1. tetragonal TlPt₅Si [P4/mmm], +2.25% biaxial strain in the (001) plane, other dimensions held: PBE D(E) averaged from about 0.2 eV below to about 0.2 eV above EF 0.519 states/eV per atom
2. orthorhombic Pd₂PbO₃ [Cmmm], at 4 GPa: SCAN D(E) averaged from about 0.2 eV below to about 0.2 eV above EF 0.499 states/eV per atom
3. Nb₂CAs MAX phase [P6₃/mmc]: PBEsol D(E) averaged from about 0.2 eV below to about 0.2 eV above EF 0.363 states/eV per atom
4. hexagonal Na₆GeS [P-6m2]: PBE D(E) averaged from about 0.2 eV below to about 0.2 eV above EF 0.270 states/eV per atom
5. hexagonal NbTaN₂ [P-6m2]: LDA D(E) averaged from about 0.2 eV below to about 0.2 eV above EF 0.087 states/eV per atom
6. orthorhombic GaCo₂Fe [Cmmm], +1% biaxial strain in the (001) plane: PBEsol (remark: doubtful) D(E) averaged from about 0.2 eV below to about 0.2 eV above EF 0.362 states/eV per atom, DOS spin polarization near EF 24.80 %
7. orthorhombic CoRuMoTi [Pmmm]: PBE D(E) averaged from about 0.2 eV below to about 0.2 eV above EF 1.312 states/eV per atom, average Fermi velocity 3.509 10⁵ m/s
8. orthorhombic Ni₅Fe₂Mn [C222], +3% biaxial strain in the (001) plane: LDA D(E) averaged from about 0.2 eV below to about 0.2 eV above EF 1.024 states/eV per atom, DOS spin polarization near EF -38.84 %, largest on-site spin moment 2.837 μ_B
9. trigonal AlBNAs [P3m1], on the lattice of AlBNP: LDA (remark: doubtful) D(E) averaged from about 0.2 eV below to about 0.2 eV above EF 0.253 states/eV per atom
10. Co2SiGe [Pmc21], -0.8% uniaxial strain along [100]: LAK D(E) averaged from about 0.2 eV below to about 0.2 eV above EF 0.581 states/eV per atom
11. monoclinic Ni₃CoSi₄ [Pm]: PBEsol D(E) averaged from about 0.2 eV below to about 0.2 eV above EF 0.293 states/eV per atom
12. cubic LiPtSi [F-43m], +3% biaxial strain in the (001) plane, other dimensions held: PBEsol D(E) averaged from about 0.2 eV below to about 0.2 eV above EF 0.458 states/eV per atom, average Fermi velocity 8.002 10⁵ m/s, energy difference ΔE with respect to the unstrained lattice 18.81 meV/atom, mean biaxial stress (tension positive) 6.442 GPa
13. cubic gallium phosphide [Fm-3m], on the lattice of InP: PBEsol D(E) averaged from about 0.2 eV below to about 0.2 eV above EF 0.669 states/eV per atom, average Fermi velocity 7.474 10⁵ m/s
14. tetragonal Ni₂Pt₂GeSi₃ [P4mm], +2% biaxial strain in the (001) plane: PBE D(E) averaged from about 0.2 eV below to about 0.2 eV above EF 0.285 states/eV per atom, energy difference ΔE with respect to the unstrained lattice 8.031 meV/atom, mean biaxial stress (tension positive) 4.438 GPa
15. tetragonal ZnNi₂Nb [P4/mmm]: rSCAN D(E) averaged from about 0.2 eV below to about 0.2 eV above EF 0.531 states/eV per atom, average Fermi velocity 4.333 10⁵ m/s
16. orthorhombic W₃GeSi₅ [Fmm2]: SCAN (remark: doubtful: the average over energy may be far from the value at the Fermi level itself, and can even change the other way) D(E) averaged from about 0.2 eV below to about 0.2 eV above EF 0.069 states/eV per atom